BLYP gives B$_{2}$PN (Pmc2$_{1}$, no. 26) (remark: doubtful: it includes the strain energy of another functional's geometry) an enthalpy of mixing ΔH$_{mix}$ from the P63mc end members BN and BP of 448.3 meV/atom.